Computed values

| crystal | case | theory | remark | infrared intensity per cell for polarization perpendicular to the surface [km/mol] |
|---|---|---|---|---|
| alpha-cristobalite SiO2 (101) surface carrying 4.9 × 10¹⁴ single silanols/cm² | band of the C-C stretch of CH bonded to two C and Ru (mixed with the bend of CH bonded to two C and Ru; scissor of CH2 bonded to C and Ru; one mode per cell) at the reacting site after the step O-H* + Ru(EtCp)(dmpd) → O-Ru(dmpd)* + EtCpH (dmpd = 2,4-dimethylpentadienyl), 1.6 nm² cell | PBEsol | not checked against measurements; the product may have lower forms | 0.8 |